Q: What does LAK on r2SCAN geometries give for a Ga atom (bonded to 4 O; to 5 O without the defect; 3.72 Å from the defect) at an O vacancy with one H 3.0 Å away (charge -1; as H on metal; the missing O was bonded to 3 Ga; the metals nearest to the vacant site are Ga at 1.4 Å, Ga at 1.7 Å, Ga at 2.2 Å, Ga at 3.5 Å and Ga at 3.5 Å) in amorphous In-Ga oxide (In:Ga = 1:5) (remark: such values missed their lab check; a learned potential made the glass; metals trap two of the electrons, and in HSE06 such forms are almost never as stable as charge +1; includes a lasting rearrangement of the glass)?
A: The ⁷¹Ga NMR quadrupolar coupling parameter C_Q is 26.7 MHz.

Task: estimate the LAK on r2SCAN geometries result for a Ga atom (bonded to 5 O; to 4 O without the defect; 2.42 Å from the defect) at interstitial H (charge -1; as a hydroxyl; nearest metals Ga at 2.3 Å, Ga at 2.4 Å, Ga at 2.4 Å, Zn at 2.7 Å and Ga at 3.1 Å) in a-Ga-Zn-O (cation ratio Ga:Zn = 5:1) (remark: such values missed their lab check; a learned potential made the glass; metals trap two of the electrons; includes a lasting rearrangement of the glass).
Answer: ⁷¹Ga NMR quadrupolar coupling parameter C_Q -17.5 MHz

Task: estimate the r2SCAN meta-GGA result for a Ga atom (bonded to 4 O at 1.82 to 1.91 Å) (the lower in coupling of 2 such) in a-Ga-Zn-O (cation ratio Ga:Zn = 1:1) (pristine structure from quench run 3) (remark: such values missed their lab check; a learned potential made the glass).
Answer: ⁷¹Ga NMR quadrupolar coupling parameter C_Q 16.2 MHz and electric field gradient asymmetry parameter 0.41

Task: estimate the HSE06 on r2SCAN geometries result for a Ga atom (bonded to 4 O; 3.03 Å from the defect) at an O vacancy (charge +2; the missing O was bonded to 2 Ga and 1 Zn; nearest metals Ga at 2.1 Å, Ga at 2.4 Å, Ga at 2.8 Å, Ga at 3.0 Å and Zn at 3.2 Å) in amorphous oxide with a metal composition of In:Ga:Zn = 1:4:1 (remark: such values missed their lab check; a learned potential made the glass).
Answer: ⁷¹Ga NMR quadrupolar coupling parameter C_Q -33.9 MHz